Computed values

The Sr-Cu pair (Sr_{Hf}–Cuᵢ) in monoclinic HfO₂ (charge +2, spin 1/2, about C1 symmetry, nucleus: Cu with 4 O at 1.81 to 1.83 Å and 2 Hf at 2.58 to 2.59 Å, part of the defect, 3.7 Å from the atom with the most spin) was studied in DD-PBE0 on HSE06 geometries, where its local spin population from Voronoi analysis equals 0.000 electrons.